Simulation summary

monoclinic BVO (C2, No. 5)
functional: DD-r²SCANH with spin-orbit coupling
calculated E_g: 4.66 eV